Simulation summary

* ZnAlON (space group Pmn21): r²SCAN+rVV10 ρ_calc 4.65 g/cm^3, formation energy ΔEcp relative to the most competing phases 1 meV/atom, energy of cohesion 5.00 eV atom⁻¹
* Mo6Co7 μ phase: DFT-r2SCAN heat of formation 0.08 eV atom⁻¹
* LiSbBr4 (space group P2/m): r²SCAN+rVV10 ρ_calc 4.29 g/cm^3, formation energy ΔEcp relative to the most competing phases 27 meV/atom, energy of cohesion 2.72 eV atom⁻¹
* stannite Ag2CdSnS4: r²SCAN+rVV10 area fraction of {001} facets in the Wulff shape 29.3 %
* Bi2InO4F (space group P2/m): DFT-r2SCAN ρ_calc 8.59 g/cm^3, formation energy ΔEcp relative to the most competing phases 46 meV/atom, energy of cohesion 4.06 eV atom⁻¹
* Sc6Ga2O (space group P-3m1), (02-21) surface plane: r²SCAN+rVV10 electron work function 3.59 eV
* CaSnF6 (space group R-3): r²SCAN+rVV10 ρ_calc 3.78 g/cm^3, formation energy ΔEcp relative to the most competing phases -71 meV/atom, energy of cohesion 4.73 eV atom⁻¹
* HgZn2Te3 (space group Cc): HSE06+D3 heat of formation -0.42 eV atom⁻¹
* HfTaAl6 (space group P4/mmm), (101) surface plane: DFT-r2SCAN electron work function 4.32 eV
* LiSc4Pt3 (space group I4/mmm), (105) surface: DFT-r2SCAN E_surf 1.41 J/m²
* Y7In3N2 (space group Cmmm): DFT-r2SCAN magnetic moment per atom 0.00 μ_B/atom
* Zr6Al24C24O (space group P31m), no spin: DFT-r2SCAN heat of formation -0.38 eV atom⁻¹
* YCoSn (space group Pnma): DFT-r2SCAN magnetic moment per atom 0.00 μ_B/atom
* Ba3Ga4O9 (space group P-1): DFT-r2SCAN ρ_calc 5.17 g/cm^3, formation energy ΔEcp relative to the most competing phases -19 meV/atom, energy of cohesion 5.22 eV atom⁻¹
* ScTaN2 (space group P6_3/mmc), (10-10) surface plane: the study of adsorption in HSE06+D4 (starting from r²SCAN's structures) O adsorption energy (HSE06+D4) -2.75 eV
* ZnInAlTe4 (space group I-4): DFT-r2SCAN heat of formation -0.54 eV atom⁻¹
* Th2CI3 (space group C2/m): r²SCAN+D4 heat of formation -1.20 eV atom⁻¹
* MnFeAl12 (space group Amm2): DFT-r2SCAN heat of formation -0.12 eV atom⁻¹
* AgIn3As2S2 (space group P-4m2), (001) surface plane: r²SCAN+rVV10 (remark: may be polar) E_surf 0.96 J/m²
* Na6ZnZr3Si2O8(PO4)4 (space group P1): r²SCAN+rVV10 average volume per atom 12.9 Å³ per atom
* Sr3CaRu2O9 (space group P2_1/c): DFT-r2SCAN modulus of rigidity (G) 67 GPa, Young's modulus (Y) 173 GPa
* Na3AlP2 (space group Ibam), (121) surface: r²SCAN+rVV10 E_surf 0.53 J/m²
* Li2Ta3N5 (space group C2/m), neutral vacancy on the N sublattice (VN): DFT-r2SCAN total magnetic moment difference (cell with one vacancy minus perfect cell) 0.00 μ_B
* Fe3Ni13 (space group Im-3m), (211) surface plane: DFT-r2SCAN E_surf 2.58 J/m²